{"formula": "amorphous HfO2 surface with OH at an areal density of 6.7 nm⁻²", "case": "C atom (in C8H25HfN4; bonded to 3 H and N; one of 8 alike) of reacted Hf(NMe2)4 (turned into C8H25HfN4 (with H from the slab, on Hf and O)), coverage 0.84 per nm²", "xc": "PBEsol ΔSCF on r²SCAN+rVV10 geometries", "remark": "not checked against measurements; one small patch, and a learned potential made the glass; other products may be lower", "ΔEB(C 1s) vs. C bonded to 3 H and 1 N in Hf(NMe2)4(g) [eV]": -0.70}
{"formula": "amorphous SiO2 surface with OH at an areal density of 4.1 nm⁻²", "case": "C atom (in a molecule with no bond to the surface; bonded to 3 H and Si; one of 3 alike) of intact adsorbed SiMe3(NMe2), coverage 0.69 per nm²", "xc": "PBEsol ΔSCF on r²SCAN+rVV10 geometries", "remark": "not checked against measurements; one small patch, and a learned potential made the glass; the surface is metastable, as it has a lower form", "ΔBE(C 1s) vs. C bonded to 3 H and 1 Si in Me3SiNMe2(g) [eV]": -0.33}